{"formula": "Tl2MgS4", "sg": "R-3m, No. 166", "xc": "BEEF-vdW", "CBM effective mass [m0]": 0.13}
{"formula": "wurtzite ZnSe", "sg": "P63mc, No. 186", "xc": "r2SCAN", "E_form [eV atom⁻¹]": -0.84, "measured": "ZnSe (α, F-43m): formation enthalpy = -164.5 kJ/mol (298.15 K, vapour pressure)"}
{"formula": "In4NP2As", "sg": "P-4m2, No. 115", "xc": "vdW-DF3-opt1", "remark": "doubtful: it includes the strain energy of another functional's geometry", "E_form [eV atom⁻¹]": -0.08}
{"formula": "InSc3SeTe5", "sg": "R3m", "xc": "r²SCAN+D3(BJ)", "CBM effective mass [m0]": 0.41}
{"formula": "ordered Hf0.5Zr0.5VSn", "sg": "Cmcm, No. 63", "xc": "r2SCAN", "remark": "doubtful: the cell and its end members may not have kept one structure", "energy of mixing ΔE_mix (reference states: HfVSn and ZrVSn, both in space group I4/mmm) [meV/atom]": 0.256}
{"formula": "As5P3", "sg": "P1, No. 1", "xc": "HSEsol", "remark": "doubtful: it includes the strain energy of another functional's geometry", "alloy formation energy referenced to the Cmce phases of phosphorus and arsenic [meV/atom]": 40.87}
{"formula": "Ba2InO3Br", "sg": "P4/nmm", "xc": "HSE06", "computed minimum direct band gap [eV]": 3.803}
{"formula": "RuPSe", "sg": "P21/c, No. 14", "xc": "MN12-SX", "computed E_g [eV]": 0.89}
{"formula": "Bi2SmO4Cl", "sg": "P4/mmm, No. 123", "xc": "r2SCAN", "remark": "doubtful: the cell isn't fully relaxed", "highest spin moment of any atom [Bohr magnetons]": 4.958}
{"formula": "InCu4Ca", "sg": "F-43m, No. 216", "xc": "HSE06", "volume [Å3/atom]": 16.1}
{"formula": "Ag2ZnSiSSe3", "sg": "Cm", "case": "-2.4% biaxial strain in the (100) plane", "xc": "HSE06", "volume [Å3/atom]": 22.9}
{"formula": "SnCaK2S4", "sg": "P2/m, No. 10", "xc": "PBEsol", "remark": "without LO-TO splitting", "highest optical phonon frequency at Γ [cm^-1]": 282}
{"formula": "ordered YSe0.5S0.5", "sg": "R3m, No. 160", "xc": "GAM", "volume [Å3/atom]": 23.4}
{"formula": "Be2Ge2P3Bi", "sg": "C2", "xc": "PET-OMat-S (machine-learned potential)", "lowest Γ-point phonon frequency excluding acoustic modes (imaginary reported as negative) [cm^-1]": 90.96}
{"formula": "CdHgZn2S4", "sg": "Amm2", "xc": "Stillinger-Weber (force field)", "remark": "without LO-TO splitting", "highest optical phonon frequency at Γ [cm^-1]": 446}
{"formula": "ordered Mg0.4Cd0.4Hg0.2Te", "sg": "R3m, No. 160", "case": "-2.4% equibiaxial strain in (0001)", "xc": "r2SCAN", "lowest Γ-point phonon frequency excluding acoustic modes (imaginary reported as negative) [cm^-1]": 17.66}